crystal	space group	case	functional	remark	result
monoclinic ZrO$_2$	P2$_1$/c, monoclinic	(La$_{\mathrm{Zr}}$–La$_{\mathrm{Zr}}$) defect complex, q = -1, S = 1/2, approximately C1 symmetry	DD-PBE0 on HSE06 geometries	this charge is never the stable one	sum of La atomic spin populations 0.01 electrons; sum of O atomic spin populations 1.03 electrons; sum of Zr atomic spin populations -0.03 electrons
hexagonal La$_2$O$_3$	P-3m1, trigonal	(N$_{\mathrm{O}}$–Si$_{\mathrm{La}}$) defect complex, net charge -1, electron spin 1/2, host O site with 4 bonds to La averaging 2.39 Å, symmetry close to C1	PBEsol on HSE06 geometries	this charge is never the stable one; the cell is far too small for this state	sum of La atomic spin populations 0.58 electrons; sum of N atomic spin populations 0.00 electrons; sum of O atomic spin populations 0.42 electrons; sum of Si atomic spin populations 0.00 electrons